Calculated properties

At the r2SCAN on HSE06 geometries level, Cl on O's site next to a vacancy of O in monoclinic ZrO2 in P21/c (charge -2, spin 1/2, on the O site with 4 Zr at a mean 2.21 Å and the O site with 3 Zr at a mean 2.09 Å, about C1 symmetry, nucleus: Zr with 5 O at 2.13 to 2.45 Å and 1 Cl at 2.41 Å, 3.19 Å from the atom with the most spin) (remark: not checked against measurements) shows a C_Q(⁹¹Zr) of 17.0 MHz.

According to PBEsol on HSE06 geometries, the Al-vacancy pair (Al_Zr–V_O) in ordered Hf0.5Zr0.5O2 in No. 7 (polar orthorhombic phase, Hf and Zr in alternate (001) planes, charge +2, spin 1/2, on the O site with 2 Hf and 2 Zr at a mean 2.19 Å, about C1 symmetry, nucleus: Zr with 7 O at 2.04 to 2.51 Å, 2.51 Å from the atom with the most spin) has a C_Q(⁹¹Zr) of -35.5 MHz and a spin-up minus spin-down electron count in the atom's Voronoi cell of -0.005 electrons.